## Np₂FeN₃ [Immm, orthorhombic]
r2SCAN results
mean net atomic charge of Fe from Bader analysis: 0.85 e
mean net atomic charge of Np from Bader analysis: 1.93 e
mean net atomic charge of N from Bader analysis: -1.57 e

## Na₆O₅AsCl [F4̄3m, cubic]
r2SCAN results
mean net atomic charge of Na from Bader analysis: 0.87 e
mean net atomic charge of As from Bader analysis: 2.78 e
mean net atomic charge of O from Bader analysis: -1.41 e
mean net atomic charge of Cl from Bader analysis: -0.92 e